Computed values

Ca3CoMn2P6Ru3 (F222) was studied in GGA-PBEsol, where its density of states within about 0.4 eV of the Fermi level equals 0.564 states/eV per atom and its energy of mixing from CaMnRuP2 and CaCoRuP2 in the I-4m2 structure equals -13.04 meV/atom.